First-principles data

* α-Al2O3, gallium–gallium defect pair (Ga_{Al}–Ga_{Al}), charge -1, spin 1/2, about C1 symmetry, nucleus: Al with 6 O at 1.80 to 1.99 Å, 3.72 Å from the atom with the most spin: PBEsol on HSE06 geometries (remark: this charge is never the stable one; the isotropic part lacks core polarization) isotropic ²⁷Al hyperfine coupling a 20.0 MHz, axial ²⁷Al hyperfine coupling b (A∥ = a + 2b) 0.52 MHz
* 2H-AlN, silicon–zirconium defect pair (Si_{Al}–Zr_{Al}), charge +1, spin 1/2, about C1 symmetry, nucleus: Al with 4 N at 1.86 to 1.95 Å, 3.27 Å from the atom with the most spin: PBEsol on HSE06 geometries (remark: the isotropic part lacks core polarization) isotropic ²⁷Al hyperfine coupling a 15.3 MHz, axial ²⁷Al hyperfine coupling b (A∥ = a + 2b) 1.50 MHz